Simulation summary

[r2SCAN+rVV10] UH8C14O6 in C2/m, (11-1) surface, ending in H (out of H2C2) over O, H, C, HC2 (out of H2C2) and C, from the bulk band edges: E_vac − E_VBM = 6.8 eV
[r2SCAN meta-GGA] CaAuSn in F-43m: total DOS at the Fermi energy calculated with SOC = 0.63 per eV per atom